Computed values

r²SCAN predicts that interstitial Cl in W in Im-3m (most stable site, Cl next to 4 W) has a shortest Cl-W interatomic distance of 2.16 Å and a d(Cl–nearest ideal W site) of 1.77 Å.